compound & space group & system & theory & result & measured \\
\hline
PbCd11(CN2)12 & C2/m, no. 12 & - & B3LYP & density 4.73 g/cm³; energy above competing phases 95 meV/atom & - \\
La2YNi & Pnma, no. 62 & - & r²SCAN & density 6.00 g/cm³; cohesive energy 4.32 eV/atom; states at Fermi level 1.12 per eV per atom & - \\
SrTaSe3 & P63/mmc, no. 194 & - & r2SCAN+rVV10 & density 6.69 g/cm³; energy above competing phases 148 meV/atom; cohesive energy 5.05 eV/atom; states at Fermi level 0.23 per eV per atom & - \\
rhombohedral Gd2Co7 & - & - & r²SCAN & density 9.23 g/cm³; energy above competing phases 2 meV/atom; cohesive energy 4.65 eV/atom; states at Fermi level 0.98 per eV per atom & - \\
K4HfSe4 & P42/nmc, no. 137 & - & r2SCAN+rVV10 & density 3.53 g/cm³; energy above competing phases 6 meV/atom; cohesive energy 3.85 eV/atom & - \\
Y30Zr6N36Cl & P1, no. 1 & spin polarisation off & r²SCAN & density 5.96 g/cm³; cohesive energy 6.42 eV/atom; states at Fermi level 0.123 per eV per atom & - \\
Ti3Fe & Immm, no. 71 & - & r²SCAN & density 5.48 g/cm³; energy above competing phases 37 meV/atom; cohesive energy 4.76 eV/atom; states at Fermi level 0.87 per eV per atom & - \\
Ni2FeSbO6 & R3, no. 146 & - & r2SCAN+U & density 6.20 g/cm³; energy above competing phases 21 meV/atom & - \\
MgIn & P4/mmm, no. 123 & - & r²SCAN & density 5.09 g/cm³; energy above competing phases -10 meV/atom; cohesive energy 2.19 eV/atom; states at Fermi level 0.35 per eV per atom & - \\
FeCo6Ge3 & P21/m, no. 11 & - & r²SCAN & density 8.89 g/cm³; energy above competing phases 123 meV/atom; cohesive energy 4.47 eV/atom; states at Fermi level 0.39 per eV per atom & - \\
Sr6CaHf(BO3)6 & R-3 & - & r²SCAN & density 4.48 g/cm³; energy above competing phases -4 meV/atom; cohesive energy 6.50 eV/atom & - \\
LaSnO & P4/nmm & - & HSE & density 6.50 g/cm³; energy above competing phases -47 meV/atom & - \\
diphosphorus trisulfide (P2S3) & P21/c, no. 14 & - & r2SCAN+rVV10 & density 2.32 g/cm³; energy above competing phases 26 meV/atom; cohesive energy 3.45 eV/atom & - \\
Y3Ge6N11 & P4bm, no. 100 & - & r2SCAN+rVV10 & density 5.37 g/cm³; energy above competing phases 38 meV/atom; cohesive energy 5.24 eV/atom & - \\
Zr3BiN & Pm-3m, no. 221 & - & r²SCAN & density 8.75 g/cm³; energy above competing phases 263 meV/atom; cohesive energy 5.60 eV/atom; states at Fermi level 0.69 per eV per atom & - \\
CuIn2PSe2 & I-4m2, no. 119 & - & r2SCAN+rVV10 & density 5.41 g/cm³; energy above competing phases 12 meV/atom; cohesive energy 3.53 eV/atom & - \\
Al31Bi & Pm-3m, no. 221 & - & r²SCAN & density 3.26 g/cm³; energy above competing phases 63 meV/atom; states at Fermi level 0.36 per eV per atom & - \\
Ga2BiP & I-42d & - & r2SCAN+rVV10 & density 6.30 g/cm³; energy above competing phases 57 meV/atom; cohesive energy 3.24 eV/atom & - \\
Ba3Mo2O9 & R-3c & - & r²SCAN & density 6.02 g/cm³; energy above competing phases 8 meV/atom; cohesive energy 5.86 eV/atom & - \\
cubic perovskite thallium magnesium fluoride & - & - & r2SCAN+rVV10 & density 7.10 g/cm³; energy above competing phases -5 meV/atom; cohesive energy 4.47 eV/atom & - \\
cubic rubidium selenide & - & - & r2SCAN+rVV10 & density 3.27 g/cm³; energy above competing phases -161 meV/atom; cohesive energy 2.72 eV/atom & density 3.22 g/cm³ (cubic, 298 K), cohesive energy 2.78 eV per atom (heats of formation) \\
ScIn2Te4 & R-3m, no. 166 & - & rev-vdW-DF2 & density 5.45 g/cm³; energy above competing phases 62 meV/atom; states at Fermi level 0.48 per eV per atom & - \\
Pr3CuSi2 & Pnma, no. 62 & - & r²SCAN & density 5.94 g/cm³; energy above competing phases -12 meV/atom; states at Fermi level 0.43 per eV per atom & - \\
BaPd2Al3 & P6/mmm, no. 191 & - & r2SCAN+rVV10 & density 6.01 g/cm³; energy above competing phases 125 meV/atom; cohesive energy 4.33 eV/atom; states at Fermi level 0.65 per eV per atom & - \\